First-principles data

## SbBr in P21/m
r2SCAN+rVV10 results
calculated band gap: 1.08 eV